Calculated properties

crystal; system; theory; remark; smallest bond length d(C–H) [angstrom]; longest C–H bond length [angstrom]; length of the C–Al bond [angstrom]; height above the topmost non-hydrogen atom of the adsorbate-free surface [angstrom]
α-quartz SiO2(10-10) with 7.6 vicinal silanols per nm²; "C atom (in C2H6Al; bonded to 3 H and Al; one of 2 alike) of the adsorbed product of the step O-H* + AlMe3 → O-AlMe2* + CH4, coverage 0.76 per nm²"; r2SCAN+rVV10; the product may have lower forms; 1.09; 1.10; 1.95; 2.1